Q: What does GGA-PBE give for HfC2 in P6/mmm?
A: The calculated band gap is 0.00 eV.

Q: What does PET-OMat-S (machine-learned potential) give for CoVO4 in Cmmm?
A: The volume is 9.5 Å³ per atom.

Task: estimate the GGA-PBEsol result for La2Zr2O7 pyrochlore (-2.4% strain applied along the [001] axis).
Answer: electron effective mass 0.94 electron masses

Task: estimate the PBE+D3(BJ) result for ordered In0.5Ga0.5Te in R3m (remark: without LO-TO splitting).
Answer: highest zone-center phonon 242 cm⁻¹